Computed values

compound, symmetry, system, functional, result, expt.
ilmenite-type magnesium metastannate, -, -, AFQMC on cohesion (with the RPA's size correction), auxiliary-field QMC cohesive energy E_coh 5.01 eV/atom; correlation share of E_coh 40 %, -
TiVGaC, P-3m1, -, "r²SCAN, Reuss's bound at 300 K", Reuss bulk modulus K_R at room temperature (r2SCAN) 158.6 GPa, -
Ra8Y4CuMo3O24, I4/mmm, -, r²SCAN+U+rVV10, net spin moment 0.00 μB/atom, -
N5OTi6, "C2/m, monoclinic", -, DFT-r2SCAN, atomic volume 9.6 Å3/atom, -
IrO4Pt, "Cmmm, orthorhombic", -, DFT-r2SCAN, calculated E_gap 0.00 eV, -
N3VZr2, "Immm, orthorhombic", -, DFT-r2SCAN, G-modulus 160 GPa; E 393 GPa, -
NiTaV, "Amm2, orthorhombic", "(013) face, spin-unpolarized", DFT-r2SCAN, surface formation energy 2.86 J m-2, -
Hf3Pt3Sb4, "I-43d, cubic", compare: mixture, BEEF-vdW, formation energy calculated with the BEEF-vdW functional -0.623 eV/atom; formation energy uncertainty from the BEEF-vdW ensemble 0.225 eV/atom; spread of ΔE = E − E(competing-phase mixture) 79 meV per atom; ensemble probability of stability against decomposition into its competing phases 16 %, -
Ga4Mn3, "C2/m, monoclinic", (001) face, DFT-r2SCAN, E_vac − E_F 4.90 eV, -
C3Ti2V, "P-3m1, trigonal", -, DFT-r2SCAN, bulk modulus 283 GPa, -
RaI2 (radium iodide), "Fm-3m, cubic", -, DFT-r2SCAN, E_f -2.05 eV/atom, -
ZnCr2O4, Fd-3m, -, "a learned potential, quasi-harmonic to first order, on a structure that the potential relaxed and DFT didn't", "average linear thermal expansion coefficient at room temperature (machine-learning potential) 4.7 ppm/K; MLIP-predicted mean CLTE, 300 K to 1000 K 6.3 ppm/K; average Grüneisen parameter at room temperature from a machine-learning potential 0.96; (∂P/∂T)_V at room temperature from a machine-learned interatomic potential 2.79 MPa/K; linear thermal expansion coefficient along the a axis at room temperature from a machine-learning potential 4.7 ppm/K; MLIP-predicted axial thermal expansion coefficient α_b at room temperature 4.7 ppm/K", "linear thermal expansion coefficient 8.72 10⁻⁶/K (spinel), linear thermal expansion coefficient 7.1 10⁻⁶/K (spinel, listed for 800 °C)"